First-principles data

Within r²SCAN, Ca2Mg2Zn (space group C2/c) is found to have an interband ε2 (3 eV) of 3.8 and an interband ε2 (5 eV) of 3.4. titanium monoselenide (space group Pnma, #62) was studied in r²SCAN, where its interband ε2 (0.5 eV) equals 48, its interband ε2 (0.75 eV) equals 38, its interband ε2 (1 eV) equals 30, its interband ε2 (1.25 eV) equals 25, its interband ε2 (1.5 eV) equals 20 and its interband ε2 (2 eV) equals 16. Cu₆LiRh (space group P6̄m2, #187) was studied in r²SCAN, where its interband ε2 (0.5 eV) equals 84, its interband ε2 (0.75 eV) equals 43, its interband ε2 (1 eV) equals 36, its interband ε2 (1.25 eV) equals 34, its interband ε2 (1.5 eV) equals 28 and its interband ε2 (2 eV) equals 23. AlAu₂In₃ (space group P4̄m2, #115) was studied in r²SCAN, where its interband ε2 (0.5 eV) equals 50, its interband ε2 (0.75 eV) equals 29, its interband ε2 (1 eV) equals 18, its interband ε2 (1.25 eV) equals 13, its interband ε2 (1.5 eV) equals 11 and its interband ε2 (2 eV) equals 18. Co₂GaNb₂ (space group P4/mbm, #127) was studied in r²SCAN, where its interband ε2 (0.5 eV) equals 70, its interband ε2 (0.75 eV) equals 50, its interband ε2 (1 eV) equals 36, its interband ε2 (1.25 eV) equals 33, its interband ε2 (1.5 eV) equals 35 and its interband ε2 (2 eV) equals 35. B₃TaV (space group Cmcm, #63) was studied in r²SCAN, where its interband ε2 (0.5 eV) equals 87, its interband ε2 (0.75 eV) equals 60, its interband ε2 (1 eV) equals 51, its interband ε2 (1.25 eV) equals 34, its interband ε2 (1.5 eV) equals 27 and its interband ε2 (2 eV) equals 22. CoNiPd₆ (space group P4/mmm, #123) was studied in r²SCAN, where its interband ε2 (3 eV) equals 11 and its interband ε2 (5 eV) equals 5.1. Sr3Au8Sn3 (space group Pnnm) was studied in r²SCAN, where its interband ε2 (3 eV) equals 9.7 and its interband ε2 (5 eV) equals 5.1. In₅Rh₆Zn (space group Cmmm, #65) was studied in r²SCAN, where its interband ε2 (3 eV) equals 12 and its interband ε2 (5 eV) equals 8.8. Within r²SCAN, Al₈Hf₃Y (space group R3m, #160) is found to have an interband ε2 (3 eV) of 18 and an interband ε2 (5 eV) of 11. Within r²SCAN, Pd₂Zn₃Zr (space group P6/mmm, #191) is found to have an interband ε2 (3 eV) of 10 and an interband ε2 (5 eV) of 6.4. Within r²SCAN, Ba₂GaIn₂ (space group C2/m, #12) is found to have an interband ε2 (3 eV) of 9.8 and an interband ε2 (5 eV) of 5.2. Within r²SCAN, MoRuV₃ (space group C2/m, #12) is found to have an interband ε2 (0.5 eV) of 66, an interband ε2 (0.75 eV) of 53, an interband ε2 (1 eV) of 47, an interband ε2 (1.25 eV) of 44, an interband ε2 (1.5 eV) of 42 and an interband ε2 (2 eV) of 34. Ga₄MgSn₃Sr₂ (space group P4̄m2, #115) was studied in r²SCAN, where its interband ε2 (0.5 eV) equals 53, its interband ε2 (0.75 eV) equals 37, its interband ε2 (1 eV) equals 28, its interband ε2 (1.25 eV) equals 29, its interband ε2 (1.5 eV) equals 27 and its interband ε2 (2 eV) equals 23. Within r²SCAN, Ga₄Ti₂Zr (space group I4/mmm, #139) is found to have an interband ε2 (0.5 eV) of 41, an interband ε2 (0.75 eV) of 20, an interband ε2 (1 eV) of 20, an interband ε2 (1.25 eV) of 18, an interband ε2 (1.5 eV) of 22 and an interband ε2 (2 eV) of 18. Within r²SCAN, tungsten diboride (space group Pmmn, #59) is found to have an interband ε2 (3 eV) of 16 and an interband ε2 (5 eV) of 13. B₃NbSc (space group Cmcm, #63) was studied in r²SCAN, where its interband ε2 (3 eV) equals 14 and its interband ε2 (5 eV) equals 10. Within r²SCAN, Ga₆InY₁₂ (space group Im3̄, #204) is found to have an interband ε2 (3 eV) of 8.0 and an interband ε2 (5 eV) of 6.7. Within r²SCAN, Y2Ni4As3P (space group P-4m2) is found to have an interband ε2 (0.5 eV) of 46, an interband ε2 (0.75 eV) of 45, an interband ε2 (1 eV) of 41, an interband ε2 (1.25 eV) of 21, an interband ε2 (1.5 eV) of 18 and an interband ε2 (2 eV) of 17. Within r²SCAN, CaScPt2Ga (space group I-4m2) is found to have an interband ε2 (3 eV) of 9.9 and an interband ε2 (5 eV) of 7.4. CaCu6As2 (space group P4/mmm) was studied in r²SCAN, where its interband ε2 (3 eV) equals 8.3 and its interband ε2 (5 eV) equals 5.8. MoW (space group P4/nmm, #129) was studied in r²SCAN, where its interband ε2 (0.5 eV) equals 30, its interband ε2 (0.75 eV) equals 25, its interband ε2 (1 eV) equals 21, its interband ε2 (1.25 eV) equals 18, its interband ε2 (1.5 eV) equals 20 and its interband ε2 (2 eV) equals 30. Bi₃Ca₂In₄ (space group C2/m, #12) was studied in r2SCAN+rVV10, where its interband ε2 (0.5 eV) equals 119, its interband ε2 (0.75 eV) equals 77, its interband ε2 (1 eV) equals 59, its interband ε2 (1.25 eV) equals 45, its interband ε2 (1.5 eV) equals 36 and its interband ε2 (2 eV) equals 26. Within r²SCAN, BaGa₆Ni (space group P4/mmm, #123) is found to have an interband ε2 (3 eV) of 23 and an interband ε2 (5 eV) of 7.0. Within r²SCAN, CaGa₁₀Mg₂ (space group Fmmm, #69) is found to have an interband ε2 (3 eV) of 12 and an interband ε2 (5 eV) of 2.3. Within r²SCAN, Ir₂Mg₂Sr (space group I4/mmm, #139) is found to have an interband ε2 (0.5 eV) of 40, an interband ε2 (0.75 eV) of 38, an interband ε2 (1 eV) of 27, an interband ε2 (1.25 eV) of 20, an interband ε2 (1.5 eV) of 17 and an interband ε2 (2 eV) of 26. Within r²SCAN, Cu₂GePdSe₄ (space group I4̄2m, #121) is found to have an interband ε2 (0.5 eV) of 54, an interband ε2 (0.75 eV) of 16, an interband ε2 (1 eV) of 12, an interband ε2 (1.25 eV) of 6.5, an interband ε2 (1.5 eV) of 10 and an interband ε2 (2 eV) of 5.5. Within r2SCAN+rVV10, Ca2SnBi (space group P4/mmm) is found to have an interband ε2 (0.5 eV) of 21, an interband ε2 (0.75 eV) of 15, an interband ε2 (1 eV) of 6.2, an interband ε2 (1.25 eV) of 3.6, an interband ε2 (1.5 eV) of 4.4 and an interband ε2 (2 eV) of 5.0. Within r²SCAN, SrNiAl9 (space group P63/mmc) is found to have an interband ε2 (0.5 eV) of 68, an interband ε2 (0.75 eV) of 73, an interband ε2 (1 eV) of 56, an interband ε2 (1.25 eV) of 58, an interband ε2 (1.5 eV) of 48 and an interband ε2 (2 eV) of 37. Within r2SCAN+rVV10, Ca₂LaSe₃ (space group Immm, #71) is found to have an interband ε2 (0.5 eV) of 0.53, an interband ε2 (0.75 eV) of 2.4, an interband ε2 (1 eV) of 0.99, an interband ε2 (1.25 eV) of 0.73, an interband ε2 (1.5 eV) of 0.77 and an interband ε2 (2 eV) of 1.3. AuIn₂Pd (space group P3̄m1, #164) was studied in r²SCAN, where its interband ε2 (3 eV) equals 9.2 and its interband ε2 (5 eV) equals 4.4. Within r²SCAN, CaGeInPt₂ (space group P4/nmm, #129) is found to have an interband ε2 (3 eV) of 7.5 and an interband ε2 (5 eV) of 6.4.